Calculated properties

1. BePH3 (C2, monoclinic): r2SCAN+rVV10 nearest-neighbour bond length d(P–H) 1.42 Å, nearest-neighbour bond length d(Be–H) 1.46 Å
2. La2Pt3Al5 (Cmc21, orthorhombic): DFT (r2SCAN) nearest-neighbour bond length d(Pt–Al) 2.55 Å, nearest-neighbour bond length d(La–Pt) 2.88 Å, nearest-neighbour bond length d(La–Al) 3.09 Å
3. TlPu2I6 (P-31m, trigonal): r2SCAN+rVV10 nearest-neighbour bond length d(Pu–I) 3.15 Å, nearest-neighbour bond length d(Tl–I) 3.44 Å
4. Cs3EuF6 (R-3m, rhombohedral): DFT (r2SCAN) nearest-neighbour bond length d(Eu–F) 2.23 Å, nearest-neighbour bond length d(Cs–F) 2.92 Å
5. CaCuGe (Pnma, orthorhombic): DFT (r2SCAN) nearest-neighbour bond length d(Cu–Ge) 2.48 Å, nearest-neighbour bond length d(Ca–Cu) 2.95 Å, nearest-neighbour bond length d(Ca–Ge) 2.99 Å
6. MoCoZn (I4mm, tetragonal): DFT (r2SCAN) nearest-neighbour bond length d(Co–Zn) 2.52 Å, nearest-neighbour bond length d(Mo–Co) 2.56 Å
7. NbON (P1, triclinic): DFT (r2SCAN) nearest-neighbour bond length d(Nb–N) 1.91 Å, nearest-neighbour bond length d(Nb–O) 1.94 Å
8. Rb3Y3SnSe8 (R-3m, rhombohedral): r2SCAN+rVV10 nearest-neighbour bond length d(Sn–Se) 2.76 Å, nearest-neighbour bond length d(Y–Se) 2.85 Å, nearest-neighbour bond length d(Rb–Se) 3.41 Å
9. CrTiMoO6 (P42nm, tetragonal): r2SCAN+U nearest-neighbour bond length d(Ti–O) 1.91 Å, nearest-neighbour bond length d(Mo–O) 1.93 Å, nearest-neighbour bond length d(Cr–O) 1.96 Å
10. Ba4TiAs4 (P-43n): r2SCAN+rVV10 nearest-neighbour bond length d(Ti–As) 2.47 Å, nearest-neighbour bond length d(Ba–As) 3.31 Å
11. LaMnIrSi2 (I-4m2): DFT (r2SCAN) nearest-neighbour bond length d(Ir–Si) 2.45 Å, nearest-neighbour bond length d(Mn–Si) 2.45 Å, nearest-neighbour bond length d(La–Si) 3.17 Å
12. CsKCuSb (Cmcm): r2SCAN+rVV10 nearest-neighbour bond length d(Cu–Sb) 2.48 Å, nearest-neighbour bond length d(K–Sb) 3.49 Å, nearest-neighbour bond length d(Cs–Cu) 3.62 Å